compound  symmetry  case  theory  result
Cd2SeTe  P-4m2  neutral Cd interstitial, 32-atom cell  r2SCAN  largest shift of a host atom 0.126 Å
Ta4Nb2MoWCo4  Amm2  -  r2SCAN  density of states within about 0.4 eV of the Fermi level 0.869 states/eV per atom; energy of mixing from Ta2NbMoCo2 and Ta2NbWCo2 in the Fmm2 structure -0.300 meV/atom
tetragonal YCu4Al2  I4/mmm  (1 0 1) surface plane, 7.9 Å thick layer  PBEsol  theoretical band gap 0.00 eV
Pt3Cu  R-3m  (11-20) surface, 6.8 Å film  HSE06  work function 4.74 eV